Computed values

Formula	Space group	Theory	Density [g/cm³]	Mean distance to the nearest neighbour [Å]	Lattice constant a [Å]	Mean distance from the Cd site to its 6 nearest neighbours [Å]
Cd5SSe2Te2	R3m	PBEsol	7.098	2.827	4.022	2.870